{"formula": "amorphous SiO2 with 4.1×10¹⁴ OH/cm²", "case": "reaction O-H* + AlMe3 → O-AlMe2* + CH4 (AlMe3 = trimethylaluminium), 1.45 nm² surface unit cell, gas-phase pressure of 10 Pa", "xc": "transition-state theory on HSE06-D3(BJ)//r2SCAN+rVV10", "remark": "r2SCAN+rVV10 missed its lab check on sticking probabilities; one patch of a glass that a learned potential made; the slab has a lower form", "kB T² d ln k/dT for the reaction from the adsorbed state at 250 °C [eV]": 0.13, "log10(k/s⁻¹) from the adsorbed state at 250 °C": 11.7, "log10 of the back-reaction rate constant in s⁻¹ at 250 °C": -5.7, "log10 of the fraction of impinging molecules that react at 250 °C": 0.0}